Q: What does rev-vdW-DF2 give for the reaction Rh(cod)(Cp)* + H* → Rh(cod)* + CpH* on Rh(211) precovered with 11.2 H per nm² (1.78 nm² cell, cod: 1,5-cyclooctadiene) (remark: this method missed its lab check on clean surfaces' barriers; an adsorbate's ring lies on the surface, and has nearly left its metal; the barrier may be too high, as the path starts above the reactants' lowest state; the barrier may be too low, as DFT didn't follow the whole path; DFT didn't follow the whole path)?
A: The transition-state energy relative to the separately adsorbed reactants is 1.44 eV.